Calculations on a neutral Mo-on-Ta antisite (site 4 of 5) in Ta7Mo [Pmmm] (32-atom cell) with r2SCAN (remark: doubtful: the result may have an error that comes from the set-up or the analysis) yield an average outward displacement of the defect's nearest neighbors of -0.014 Å.